First-principles data

crystal, space group, case, functional, remark, formation energy per atom [eV per atom]
SrZn, P63/mmc, -, r²SCAN+rVV10, -, -0.20
Ba5SrO6, C2/m, -, r2SCAN, -, -2.78
AgAl0.625Ga0.375Se2, I-42d, disordered solid solution, r2SCAN, -, -0.67
Cu2ZnSn0.125Ge0.875S4, Pmn21, disordered solid solution, r2SCAN, -, -0.56
V5SSe3, I4/m, disordered solid solution, r2SCAN, "The cell didn't keep the structure that is given, since the atoms of one kind of site moved 0.16 Å together, so its values are those of a distorted form", -0.92
SSbSc2, Pnma, -, r2SCAN, -, -1.63
Mg0.75V0.25S, Fm-3m, random alloy, r2SCAN, -, -1.55
Ge0.756Zn0.244Te, R3m, random alloy, r²SCAN+rVV10, "The semilocal gap was 0.06 eV narrower at other k-points than at the end members' valleys, so the gap is too wide by about that", -0.09